Computed values

Compound, Symmetry, Method, Result
CmO(OH), P21/m, r²SCAN, Cm 6d electron count per atom (filled states) 1.2; mean energy of filled Cm 6d states referenced to the top of the valence band -3.08 eV; Cm 5f electron count per atom (filled states) 7.1; mean energy of filled Cm 5f states referenced to the top of the valence band -0.78 eV; number of 2p electrons per oxygen atom in filled states 4.9; band center ε_2p − E_VBM of occupied O states -2.99 eV
Ba2GePt3Sn4, P-4m2, r²SCAN, DOS at the Fermi level (SOC included) 0.44 per eV per atom
europium disilicate, Pnma, r²SCAN, ΔHf -3.16 eV per atom
Cl6NpRb2, Fm-3m, r2SCAN+rVV10, stiffness coefficient c11 24.5 GPa; stiffness coefficient c12 13.0 GPa; stiffness coefficient c44 10.0 GPa
LaSrZn4, Pmmm, r²SCAN, Vzz(Sr) 1.23 ×10²¹ V/m²; electric field gradient asymmetry η at the strontium nucleus 0.37; Sr quadrupolar coupling magnitude 9.06 MHz; highest nuclear quadrupole resonance frequency of strontium 1.49 MHz; Vzz(La) -8.89 ×10²¹ V/m²; electric field gradient asymmetry η at the lanthanum nucleus 0.23
GeTe4Th4, C2/m, r2SCAN+rVV10, cell volume per atom 33.1 Å³ per atom
RuBe2, P63/mmc, r²SCAN, shear modulus 136 GPa; E 337 GPa; Poisson ratio (ν) 0.23; ρ 6.97 g/cc; bulk modulus of elasticity 211 GPa; universal anisotropy index A^U 0.00
CsCl-type CdPr, -, r²SCAN, nearest-neighbour Pr–Cd distance 3.35 Å